{"compound": "Hf3RhZn2", "space_group": "P4/mmm, no. 123", "method": "r2SCAN", "Hf 5d partial density of states at the Fermi level per eV per Hf atom": 0.48, "Rh 4d partial density of states at the Fermi level per eV per Rh atom": 0.43, "Zn 3d partial density of states at the Fermi level per eV per Zn atom": 0.009}
{"compound": "Y5Co2In4", "space_group": "Pbam, no. 55", "method": "r2SCAN", "Y 4d partial density of states at the Fermi level per eV per Y atom": 0.58, "Co 3d partial density of states at the Fermi level per eV per Co atom": 0.48, "In 5s partial density of states at the Fermi level per eV per In atom": 0.023, "In 5p partial density of states at the Fermi level per eV per In atom": 0.32}